Within r2SCAN, AlIrV₆ (Pm-3) is found to have a G-modulus of 98.6 GPa, a Young's modulus of 257 GPa, a ν of 0.30, a crystal density of 8.08 g/cm³, an incompressibility K of 215 GPa and a Ranganathan–Ostoja-Starzewski anisotropy index of 0.17.